## orthorhombic Cd(HF)F<sub>2</sub>·H<sub>2</sub>O (space group Cmc2<sub>1</sub>)
HSE06+D3 results
atomic volume: 10.9 Å3/atom

## cubic antiperovskite Mg<sub>3</sub>SbN, neutral N vacancy defect, N-rich conditions
r²SCAN results
formation enthalpy: 3.20 eV

## cubic ordered Cd<sub>0.5</sub>Zn<sub>0.5</sub>In<sub>2</sub>Se<sub>2</sub>S<sub>2</sub> (space group F-43m), (100) slab
r²SCAN results
surface energy per unit area: 0.46 J/m2

## hexagonal Lu<sub>3</sub>CuGeS<sub>7</sub> (space group P6<sub>3</sub>), (10-11) slab
r²SCAN results
remark: may be polar
surface energy per unit area: 0.69 J/m2

## hexagonal YNi<sub>6</sub>Ge<sub>6</sub> (space group P6/mmm)
r²SCAN results
net spin moment: 0.00 Bohr magnetons per atom

## Ta4Pd2C3 (space group P-3m1)
r²SCAN results
enthalpy of formation: -0.56 eV atom⁻¹

## double perovskite Sr<sub>2</sub>CaWO<sub>6</sub> (space group P2<sub>1</sub>/c)
r2SCAN+U, scaled to measurement results
Mn²⁺ luminescence energy from r2SCAN+U: 1.86 eV

## orthorhombic ThSiC<sub>2</sub> (space group Pbca)
HSE results
computed minimum direct energy gap: 1.25 eV
computed electronic band gap E<sub>g</sub> with SOC included: 1.18 eV